When hexagonal Co3Ga2Y in P6/mmm is calculated with r²SCAN, the net magnetic moment is 0.00 μB/atom.
We ran r²SCAN on monoclinic Au5GaZn in Cm and found that its net magnetic moment is 0.00 μB/atom.
When TaCoSi in Pnma is calculated with r2SCAN+rVV10, the net magnetic moment is 0.00 μB/atom.
We ran r²SCAN on cubic ordered Cd0.25Zn0.75Se in P-43m and found that its net magnetic moment is 0.00 μB/atom.
When hexagonal Tl2S3 (thallic sulfide) in P61 is calculated with r²SCAN, the net magnetic moment is 0.00 μB/atom.
When orthorhombic Ag2GeK2S4 in Fddd is calculated with r2SCANh, the net magnetic moment is 0.00 μB/atom.
We ran r2SCAN+U on FeIn(BO3)2 in R-3 and found that its net magnetic moment is 0.00 μB/atom.
We ran r2SCAN+rVV10 on triclinic Bi16Ca16Mg7Re in P1 and found that its net magnetic moment is 0.00 μB/atom.
We ran r²SCAN on orthorhombic N8TcTi15 in Imm2 and found that its net magnetic moment is 0.00 μB/atom.
When orthorhombic La2NiSb in Pnma is calculated with r2SCAN+rVV10, the net magnetic moment is 0.00 μB/atom.
When rhombohedral C2HfMo in R-3m is calculated with r²SCAN, the net magnetic moment is 0.00 μB/atom.
When triclinic BaIrO5 in P-1 is calculated with r²SCAN, the net magnetic moment is 0.00 μB/atom.
We ran r2SCAN+rVV10 on triclinic Ag8Hg16In7Se32Zr in P1 and found that its net magnetic moment is 0.00 μB/atom.
We ran r²SCAN on monoclinic Ag2B2S3Se in C2 and found that its net magnetic moment is 0.00 μB/atom.
When tetragonal Al2MgTe4 in I-4 is calculated with r²SCAN, the net magnetic moment is 0.00 μB/atom.
We ran r²SCAN on orthorhombic Cu2RbTaTe4 in Ama2 and found that its net magnetic moment is 0.00 μB/atom.
When tetragonal Ca26O54Sr in I4/mmm is calculated with r²SCAN, the net magnetic moment is 0.00 μB/atom.
When β-silver(I) selenide is calculated with r2SCAN+rVV10, the net magnetic moment is 0.00 μB/atom.
We ran r²SCAN on hexagonal AgAl2AuO4 in P-6m2 and found that its net magnetic moment is 0.00 μB/atom.
When orthorhombic CdK2O2 in Pbcn is calculated with r²SCAN, the net magnetic moment is 0.00 μB/atom.
We ran r²SCAN on monoclinic Nb3Rh7 in C2/m and found that its net magnetic moment is 0.00 μB/atom.
When ScMg11Zn in C2/m is calculated with r²SCAN, the net magnetic moment is 0.00 μB/atom.
When Li6CaCl8 in Fm-3m is calculated with r2SCAN+rVV10, the net magnetic moment is 0.00 μB/atom.
When MnNaO6Si2 pyroxene is calculated with r2SCAN+U, the net magnetic moment is 0.40 μB/atom.